First-principles data

DFT-r2SCAN run on HfO2, tetragonal, S.G. P42/nmc, cation sites 12.5% Y and 12.5% Nb, zero pressure, one Hf24Y4Nb4O64 SQS (remark: not checked against measurements) finished: calculated energy gap (counting any defect levels) = 3.68 eV
DFT-PBEsol run on vacancy-compensated Si-doped Al0.75Sc0.25N in the layered hexagonal phase, kept flat, with 18.8% Si and 6.25% vacancies per cation site, zero pressure, one Al24Sc12Si9N48 SQS (remark: the same calculation in HSE06 missed its lab check) finished: calculated energy gap (counting any defect levels) = 1.89 eV
DFT (LDA) run on wurtzite AlN with 12.5% Be and 12.5% Si on the cation sublattice, zero pressure, one Al36Be6Si6N48 SQS (remark: the same calculation in HSE06 missed its lab check) finished: calculated energy gap (counting any defect levels) = 3.63 eV
r2SCAN+rVV10 run on 180° polarization domain wall on (21-30) in wurtzite-structure CdSe, IDB* wall with one kink per 2.5 unit cells, moving by kink propagation (remark: not checked against measurements; small changes of the gap are unreliable) finished: calculated energy gap (of a single domain, on the supercell's k-mesh) = 1.09 eV, calculated energy gap (with the walls, on the supercell's k-mesh) = 1.12 eV, valence-band edge shift with respect to the single domain = 0.00 eV, conduction band edge relative to a single domain's = 0.03 eV